{"formula": "baddeleyite-type hafnium dioxide", "case": "Y_{Hf}–Li_{i} center, charge -1, spin 1/2, about C1 symmetry, nucleus: Hf with 7 O at 2.08 to 2.26 Å, 3.21 Å from the atom with the most spin", "xc": "r2SCAN on HSE06 geometries", "remark": "hardly checked against measurements for such a metal; this charge is never the stable one; the orbital term is left out, and may be large; the isotropic part lacks core polarization", "¹⁷⁷Hf isotropic hyperfine parameter a_iso [MHz]": -21.6, "dipolar ¹⁷⁷Hf hyperfine coupling constant T (A∥ = a_iso + 2T) [MHz]": 4.94}